Computed values

With PBEsol, we obtain for a single Ni atom adsorbed on the Mo(110) surface at a biaxial tensile strain of 1.5% (remark: the same calculation in r2SCAN+rVV10 missed its lab check on metal adatoms) a ΔE_ads from the free atom (negative = exothermic) of -5.224 eV.